Calculated properties

the aqueous cleavage of the Si-N bond of Si(OH)2-NH in the ring Si(OH)2NH(SiH2NH)3 (a cluster model of silicon nitride) by acid hydrolysis with H3O⁺, 3 further explicit waters, etchant at 1 mol/L, associative path
functional: ωB97M-V/SMD//B3LYP-D4
remark: this method missed its lab check
electronic energy of the pre-reaction complex with respect to the separated reactants: -56.5 kJ/mol
ΔE_elec of TS1 (Si-O formation) vs. separated reactants: -43.7 kJ/mol
relative electronic energy of the first intermediate (adduct, separated reactants = 0): -49.4 kJ/mol
relative electronic energy of TS2 (H transfer, separated reactants as zero): -41.0 kJ/mol
electronic energy ΔE of intermediate 2 (adduct) referenced to the free reactants: -48.3 kJ/mol
ΔE(TS3, Si–N cleavage) relative to isolated reactants: -47.0 kJ/mol

second transition state in the aqueous cleavage of the Si-Si bond of SiH2(OH)-SiH2F (a cluster model of silicon) by water, 3 further explicit waters, in pure water, associative path; at this point: Si-Si breaks and 2 H transfers
functional: B3LYP-D4/C-PCM
Si–Si distance to the leaving group: 3.070 Å
imaginary frequency (absolute value): 111 cm⁻¹

gas-phase reaction e + InF(NH2)2 → In(NH2)2 + F⁺ + 2e
functional: r²SCAN-D4//ωB97X-D3(BJ)
remark: not checked against measurements
thermochemical reaction threshold ΔE(0 K): 22.31 eV

amorphous In-Ga-Zn oxide (In:Ga:Zn = 3:1:2), O atom (bonded to 3 In; 2.70 Å from the defect) at an O vacancy holding two H (charge 0; as two H on metals; the missing O was bonded to 2 In and 1 Ga; nearest metals In at 1.8 Å, Ga at 2.1 Å, In at 2.4 Å, Ga at 3.1 Å and Zn at 3.4 Å)
functional: HSE06 on r²SCAN geometries
remark: such values missed their lab check; a learned potential made the glass; includes a lasting rearrangement of the glass
nuclear quadrupole coupling constant C_Q of ¹⁷O: 5.57 MHz